Calculated properties

RPBE run on O vacancy near the GeO2/Ge(001) interface (model 2), 1.5 Å into the Ge from interface 1, total charge 0, reaction: Ge-Ge + H2O → Ge-OH + H-Ge (remark: one path at one site in one model; the products have a lower arrangement; not checked against measurements) finished: final-state energy relative to the isolated neutral site and gas-phase H2O = 1.80 eV